Simulation summary

## Sc2Cu3RhSi4 [C222]
DFT-LDA results
remark: doubtful: it includes the strain energy of another functional's geometry
mixing enthalpy with respect to I4/mmm ScRh₂Si₂ and I4/mmm ScCu₂Si₂: 25.34 meV atom⁻¹